Simulation summary

| formula | symmetry | method | result |
|---|---|---|---|
| NiRh6Cu | C2/m | r2SCAN | nearest-neighbour bond length d(Ni–Rh) 2.62 Å; shortest Rh–Rh distance 2.63 Å; nearest-neighbour bond length d(Rh–Cu) 2.65 Å |
| Rb2CuMgF6 | P4/mmm, #123 | r2SCAN | nearest-neighbour bond length d(Cu–F) 2.01 Å; nearest-neighbour bond length d(Mg–F) 2.02 Å; nearest-neighbour bond length d(Rb–F) 2.85 Å |
| ZrNbZn17 | R3m, #160 | r2SCAN | shortest Zn–Zn distance 2.44 Å; nearest-neighbour bond length d(Nb–Zn) 2.88 Å; nearest-neighbour bond length d(Zr–Zn) 3.01 Å |
| Cr6GaSi | Pm-3, #200 | r2SCAN | shortest Cr–Cr distance 2.26 Å; nearest-neighbour bond length d(Cr–Si) 2.58 Å; nearest-neighbour bond length d(Cr–Ga) 2.60 Å |
| C6H5Cl2NaO4S | P2_1/c, #14 | r2SCAN+rVV10 | nearest-neighbour bond length d(H–O) 0.97 Å; nearest-neighbour bond length d(H–C) 1.08 Å; shortest C–C distance 1.39 Å; nearest-neighbour bond length d(O–S) 1.45 Å; nearest-neighbour bond length d(C–Cl) 1.72 Å; nearest-neighbour bond length d(Na–O) 2.25 Å |
| Ho3Co2Ge4 | C2/m, #12 | r2SCAN | nearest-neighbour bond length d(Co–Ge) 2.34 Å; nearest-neighbour bond length d(Ho–Co) 2.87 Å; nearest-neighbour bond length d(Ho–Ge) 2.95 Å |
| Fr3Cl2F | P-3m1, #164 | r2SCAN+rVV10 | nearest-neighbour bond length d(Fr–F) 3.12 Å; nearest-neighbour bond length d(Fr–Cl) 3.49 Å |
| Na2CrF8 | C2/m, #12 | r2SCAN | nearest-neighbour bond length d(Cr–F) 1.73 Å; shortest F–F distance 1.99 Å; nearest-neighbour bond length d(Na–F) 2.27 Å |
| Li2PtP | R3m, #160 | r2SCAN | nearest-neighbour bond length d(Pt–P) 2.32 Å; nearest-neighbour bond length d(Li–P) 2.69 Å; nearest-neighbour bond length d(Li–Pt) 2.70 Å |
| Rb2CdSnCl6 | R-3, #148 | r2SCAN+rVV10 | nearest-neighbour bond length d(Cd–Cl) 2.61 Å; nearest-neighbour bond length d(Sn–Cl) 2.78 Å; nearest-neighbour bond length d(Rb–Cl) 3.29 Å |
| IrPd4Pt15 | P4/mmm, #123 | r2SCAN | nearest-neighbour bond length d(Ir–Pt) 2.75 Å; shortest Pt–Pt distance 2.75 Å; nearest-neighbour bond length d(Pd–Pt) 2.77 Å |
| V3CrB4 | Pmm2 | r2SCAN | shortest B–B distance 1.78 Å; nearest-neighbour bond length d(Cr–B) 2.20 Å; nearest-neighbour bond length d(V–B) 2.21 Å |
| La3ZrSb5 | P6_3/mcm, #193 | r2SCAN+rVV10 | nearest-neighbour bond length d(Zr–Sb) 2.96 Å; shortest Sb–Sb distance 3.19 Å; nearest-neighbour bond length d(La–Sb) 3.26 Å |
| Rb2SnBr2Cl2 | I4/mmm, #139 | r2SCAN+rVV10 | nearest-neighbour bond length d(Sn–Cl) 2.73 Å; nearest-neighbour bond length d(Sn–Br) 2.93 Å; nearest-neighbour bond length d(Rb–Br) 3.35 Å |
| ZnSc6S4 | Cmcm, #63 | r2SCAN | nearest-neighbour bond length d(Sc–S) 2.52 Å; nearest-neighbour bond length d(Zn–Sc) 2.79 Å |
| ordered K2MgSn0.5Ge0.5 | Amm2, #38 | r2SCAN | nearest-neighbour bond length d(Mg–Ge) 2.60 Å; nearest-neighbour bond length d(Mg–Sn) 2.78 Å; shortest K–K distance 3.64 Å; nearest-neighbour bond length d(K–Ge) 3.71 Å |